Computed values

Within LAK on r²SCAN geometries, an In atom (bonded to 4 O; to 5 O without the defect; 3.69 Å from the defect) at interstitial H (charge +1; as a hydroxyl; nearest metals Zn at 2.4 Å, In at 2.6 Å, In at 2.7 Å, Ga at 2.9 Å and In at 3.4 Å) in InGaZnO4 in a low-density amorphous state at 5.53 g/cm³ (remark: such values missed their lab check, which had only other elements; a learned potential made the glass; includes a lasting rearrangement of the glass; the sign means little, as η is near 1) is found to have a ¹¹⁵In C_Q of 237 MHz.